First-principles data

## monoclinic Cd5ZnS2Te4 in Cm, No. 8, -1.5% biaxial strain in the (001) plane
DFT-PBEsol results
average volume per atom: 29.2 Å3/atom

## orthorhombic Ta3Co5 in Cmmm, No. 65, at 4 GPa
DFT-PBEsol results
average volume per atom: 12.5 Å3/atom

## antifluorite potassium hexachlorostannate
GW (G0W0 from PBEsol) results
computed minimum direct band gap: 4.924 eV

## Ti2Nb4Ni9 in C2/m
MACE-MPA-0 (machine-learned potential) results
Debye temperature (elastic): 373.8 K

## monoclinic LaGdH2I4 in C2/m, No. 12
HSE06+D3(BJ) results
magnetization M: 0.88 μ_B/atom

## orthorhombic Au3Li4 in Immm, No. 71
DFT (r2SCAN) results
D_calc: 9.882 g/cc
⟨dNN⟩: 2.689 Å
a-axis length: 2.805 Å
b lattice parameter: 3.692 Å
unit cell dimension c: 20.08 Å
mean bond length between the Li site and its 12 nearest neighbours: 2.760 Å

## hexagonal InGaO3 in P63/mmc, +2.25% shear strain between [1-100] and [0001]
M06-HF results
computed energy gap: 11.34 eV
experiment: unstrained InGaO3 (β-Ga2O3 type, C2/m): band gap = 3.3 eV (approximate)

## tetragonal Ba2IrO4 in I4/mmm, No. 139
DFT-PBEsol results
electronic DOS in a window of about ±0.2 eV centered on the Fermi energy: 0.512 states/eV per atom
arithmetic mean of the Voigt and Reuss shear moduli: 55.19 GPa
VRH Young's modulus: 145.2 GPa
single-crystal elastic constant C11: 231.6 GPa
single-crystal elastic constant C12: 123.6 GPa
single-crystal elastic constant C13: 66.02 GPa